DFT results

## monoclinic hafnium oxide in P2_1/c, Hf-site Cu (Cu_Hf), energetically preferred configuration in each charge state
DD-r2SCAN results
remark: the spin is unsure; not checked against measurements
relaxation volume (charge -1, Fermi level at the valence band top): -1.4 Å³
relaxation volume (charge -1, Fermi level at the conduction band bottom): -2.7 Å³

## diamond cubic silicon in Fd-3m, F–O defect pair (F_i–O_i), energetically preferred configuration in each charge state
r2SCAN results
relaxation volume (charge -1, Fermi level at the valence band top): 14.4 Å³
relaxation volume (charge -1, Fermi level at the conduction band bottom): 17.2 Å³
slope of the formation energy with tensile biaxial strain in the (001) plane (charge -1, Fermi level at the valence band top): -110 meV/%
slope of the formation energy with tensile strain under uniaxial stress along [110] (charge -1, Fermi level at the valence band top, minimum over orientations): -110 meV/%
slope of the formation energy with tensile strain under uniaxial stress along [110] (charge -1, Fermi level at the valence band top, maximum over orientations): 7 meV/%

## 3C-silicon carbide in F-43m, C-site N (N_C), energetically preferred configuration in each charge state
DD-r2SCAN results
remark: not checked against measurements
relaxation volume (charge +1, Fermi level at the valence band top): -2.9 Å³
relaxation volume (charge +1, Fermi level at the conduction band bottom): -3.2 Å³
slope of the formation energy with tensile biaxial strain in the (001) plane (charge +1, Fermi level at the valence band top): 57 meV/%
slope of the formation energy with tensile strain under uniaxial stress along [110] (charge +1, Fermi level at the valence band top): 30 meV/%

## α-Al2O3 in R-3c, interstitial Ru, in its lowest form at each charge
r2SCAN results
remark: not checked against measurements
relaxation volume (charge +3, Fermi level at the valence band top): 19.6 Å³
relaxation volume (charge +3, Fermi level at the conduction band bottom): 43.5 Å³

## w-aluminum nitride, N-site Cl (Cl_N), energetically preferred configuration in each charge state
HSE06 results
remark: not checked against measurements
relaxation volume (charge 0): 12.7 Å³
slope of the formation energy with tensile biaxial strain in the (001) plane (charge 0): -97 meV/%
slope of the formation energy with tensile strain under uniaxial stress along [100] (charge 0): -34 meV/%

## bixbyite indium oxide in Ia-3, Ga–vacancy defect pair (Ga_In–V_In), in the energetically most favorable arrangement on its migration route
PBEsol results
remark: a rival form or path lies close; not checked against measurements
relaxation volume (charge -3, Fermi level at the valence band top): -2.7 Å³
relaxation volume (charge -3, Fermi level at the conduction band bottom): -18.6 Å³

## monoclinic zirconia, C–N defect pair (C_O–N_O), energetically preferred configuration in each charge state
HSE06 results
remark: not checked against measurements
relaxation volume (charge +2, Fermi level at the valence band top): 2.9 Å³
relaxation volume (charge +2, Fermi level at the conduction band bottom): 1.8 Å³

## beta-Ga2O3 in C2/m, Sc on Ga's site next to a vacancy of Ga, in the lowest form on its migration path
r2SCAN results
remark: depends on the cell's size; a rival form or path lies close; not checked against measurements
relaxation volume (charge -3, Fermi level at the valence band top): 8.8 Å³
relaxation volume (charge -3, Fermi level at the conduction band bottom): -12.9 Å³